First-principles data

Compound	Case	Theory	Remark	Result
BaTiO3 perovskite	(111) film at +2% biaxial strain, space group Cm, pseudocubic axes a ≤ b ≤ c, single domain at 0 K and fixed strain	DFT-PBEsol	the same calculation in r2SCAN+rVV10 missed its lab check; the cell is polar, so this may be a frozen ferroelectric's response	mean static permittivity 37.5; static permittivity normal to the film 38.1; static permittivity along a 37.3; static permittivity along b 37.6; static permittivity along c 37.6
Gd-substituted wurtzite GaN (33.3% cation-site substitution)	(0001) thin film under 0% biaxial strain, one quasirandom Ga32Gd16N48 supercell, monodomain state	r²SCAN+rVV10	not checked against measurements	elastic constant C11 224 GPa; elastic constant C12 123 GPa; elastic constant C13 117 GPa; elastic constant C33 224 GPa; elastic constant C44 56 GPa
reaction Ir(acac)(CO)* → Ir(CO)* + acac* on Si-terminated IrSi(011) (axes b < a < c)	acac: acetylacetonate	rev-vdW-DF2	this method puts whole depositions too far uphill	reaction energy (each species adsorbed separately) 0.18 eV
wurtzite GaN with Ca on 8.33% of the cation sites and Zr on 8.33% of the cation sites	(0001) film at -2% biaxial strain, one quasi-random Ga40Ca4Zr4N48 cell	DFT (LDA)	not checked against measurements	static permittivity perpendicular to c (at fixed strain) 10.46; static permittivity along c (at fixed strain) 12.46
solid W(iPr-amd)(C5Me5)(NtBu)	molecular crystal, space group Pnma, 4 formula units per primitive cell	rev-vdW-DF2	this method missed its lab check on differences between like compounds; this functional's sublimation energies depend on the pseudopotentials	static sublimation energy (no vibrations) 132.6 kJ/mol; sublimation enthalpy at 298 K (estimated as the static energy minus 2RT) 127.6 kJ/mol; energy to separate the crystal into unrelaxed molecules 134.9 kJ/mol; energy change of a free molecule on relaxing from its shape in the crystal -2.3 kJ/mol
O at a subsurface interstitial site of Ir(111)	O coverage of 1.7 atoms/nm², most favorable site at most 2.15 Å beneath the surface	rev-vdW-DF2	this method missed its lab check on pure metals	absorption energy (O taken from gaseous H2O minus H2, negative if exothermic) 3.40 eV; energy relative to O on the surface 2.96 eV
amorphous SiO2 with 4.1 OH per nm²	W(CO)6 adsorbed on a full inhibitor layer of (dimethylamino)trimethylsilane (bound by SiMe3(NMe2) + H* → SiC3H9* + C2H7N; 2.8 per nm²), 1.45 nm² cell	r²SCAN+rVV10	not checked against measurements; one patch of a glass that a learned potential made; the slab has a lower form	molecular adsorption energy (negative if bound) -0.55 eV
the gas-phase reaction BF3(py) → BF3 + pyridine	py: pyridine	a collision-limit estimate on ωB97M(2)//PBE0-D3(BJ)	not checked against measurements	log10 of an upper bound on the high-pressure rate constant in s⁻¹ (200 °C) 6.6; log10 of an upper bound on the high-pressure rate constant in s⁻¹ (300 °C) 8.5; log10 of an upper bound on the high-pressure rate constant in s⁻¹ (400 °C) 9.8
gaseous Te(OH)(OiPr)	name: hydroxo(isopropoxo)tellurium	PBE0-D3(BJ)//ωB97X-D3(BJ)	not checked against measurements	vertical ionization energy 8.18 eV; adiabatic ionization energy 7.81 eV; adiabatic electron affinity 1.16 eV; anion vertical detachment energy 2.63 eV
a-MoO3 with 4.1 OH/nm² (Mo native oxide model)	reaction MoO2Br2 → MoO2Br* + Br*, supercell area of 1.46 nm²	optB88-vdW//r²SCAN+rVV10	not checked against measurements; one patch of a glass that a learned potential made	reaction energy (from the separated reactants to the adsorbed products) -0.67 eV
hexagonal copper(I) phosphide	-	optB88-vdW//rev-vdW-DF2	not checked against measurements	energy of formation (from solid Cu and black phosphorus) 0.01 eV/atom
gaseous MoF5(NCO)	-	PBE0-D3(BJ)	-	Mo-F distance (centre to ligand) 1.827 Å; Mo-N distance (centre to ligand) 1.910 Å; intrinsic atomic orbital charge on the central Mo 2.24 e; Bader charge on the central Mo 3.22 e
bare rhodium (111) facet	etch step NF3(g) → 2 F (each on 2 Rh) + F (on 3 Rh) + N (on 3 Rh) (NF3 breaking its N-F bond), cell area 0.99 nm²	RPBE//r²SCAN+rVV10	not checked against measurements; its electronic state is in doubt; r2SCAN+rVV10's magnetism here may be an artefact	activation barrier (from the adsorbed state) 0.04 eV; transition-state energy (relative to the separated reactants) 0.33 eV; reverse barrier 5.17 eV; overall barrier (largest rise from any state to a later one) 0.33 eV
N adsorbed on clean Ni(100), coverage 16.7 nm⁻²	cell area 0.96 nm²	r²SCAN+rVV10	a rebuilt layer, which a real surface needn't reach; from a provisional projection; its electronic state is in doubt	mean ICOHP of the intact back bonds to Ni before the modification (surface Ni bonded to 2 N of the added atoms) -1.07 eV; mean ICOHP of the intact back bonds to Ni after the modification (surface Ni bonded to 2 N of the added atoms) -0.58 eV
gaseous CoCl2(NHMe2)⁻	in loosely held pieces, anion of: dichloro(dimethylamine)cobalt	ωB97M-V//ωB97X-D3(BJ)	-	ground-state spin multiplicity 3
gas-phase oxidative addition WCp2 + NH3 → WH(NH2)Cp2	-	ωB97X-D3(BJ)	-	activation entropy at 298 K and 1 bar (from separated reactants, singlet path) -167.8 J/(mol K); zero-point contribution to the activation enthalpy (from separated reactants, singlet path) 0.8 kJ/mol
a-In–Ga–Zn–O with cation ratio In:Ga:Zn = 1:1:2	O atom (bonded to 1 Ga and 2 Zn; 3.83 Å from the defect) at an O vacancy (charge +2; the missing O was bonded to 1 In, 1 Ga and 2 Zn; nearest metals Zn at 2.4 Å, Zn at 2.4 Å, Ga at 2.6 Å, Zn at 3.3 Å and Ga at 3.4 Å)	HSE06 on r²SCAN geometries	such values missed their lab check; a learned potential made the glass; includes a lasting rearrangement of the glass	quadrupole coupling C_Q of ¹⁷O 5.13 MHz
the gas-phase dissociation nBu → CH3CH2CH2CH + H	parent molecule: butyl radical	CCSD(T)//ωB97X-D3(BJ)	not checked against measurements; a ground state's spin is unsure	bond dissociation energy at 0 K 4.58 eV
a-In–Ga–Zn–O with cation ratio In:Ga:Zn = 5:1:3	O atom (neighbours Ga at 1.86 Å (which has 4 O), Zn at 1.98 Å (4 O), In at 2.19 Å (6 O), In at 2.21 Å (5 O); 3.99 Å from the defect) at an O vacancy (charge 0; the missing O was bonded to 3 In and 1 Zn; nearest metals In at 1.7 Å, In at 1.9 Å, Zn at 2.2 Å, In at 2.7 Å and In at 3.5 Å), 1 eV broadening applied, energy calibrant: measured ZnO peak	r²SCAN with half a core hole	not checked against measurements; a learned potential made the glass	peak cross-section of the O K-edge absorption (1st of 2 peaks) 1.08 Mb; peak cross-section of the O K-edge absorption (2nd of 2 peaks) 0.61 Mb
amorphous In-Ga-Zn oxide (In:Ga:Zn = 2:1:1)	Zn atom (bonded to 5 O at 2.01 to 2.15 Å), defect-free, quenched sample 1	LAK on r²SCAN geometries	such values missed their lab check; a learned potential made the glass	quadrupole coupling C_Q of ⁶⁷Zn -8.7 MHz
α-gallium nitride	P(N)–F(i) pair, energetically preferred configuration in each charge state	DFT-r2SCAN	not checked against measurements	lowest principal value of the elastic dipole (positive if it expands the crystal) (charge -1, Fermi level at the valence band top) 24.8 eV; middle principal value of the elastic dipole (positive if it expands the crystal) (charge -1, Fermi level at the valence band top) 26.7 eV; highest principal value of the elastic dipole (positive if it expands the crystal) (charge -1, Fermi level at the valence band top) 30.7 eV
a-Si3N4 with 4.3 NH2/nm² and 4.3 NH/nm²	bis(diethylamino)silane adsorbed, supercell area of 2.33 nm²	ωB97M-V//r²SCAN+rVV10	not checked against measurements; one patch of a glass that a learned potential made; the slab has a lower form	molecular adsorption energy (negative if bound) -1.02 eV
the gas-phase reaction Al(CH3CH(CH2)CH3)3 → Al(CH3CH(CH2)CH3)2 + CH3CH(CH2)CH3	-	ωB97M(2)//PBE0-D3(BJ)	not checked against measurements	reaction enthalpy at 298 K 337.7 kJ/mol
amorphous InGaZnO4 network	one H2 molecule, energetically preferred site in one glass model, centered 2.5 Å from the nearest atom of the unperturbed network, closest approach H–O at 2.20 Å	rev-vdW-DF2 on r²SCAN+rVV10 geometries	not checked against measurements; a learned potential made the glass; for the intact gas, which may also react with the glass	solution energy (from the free gas, negative if bound) -0.02 eV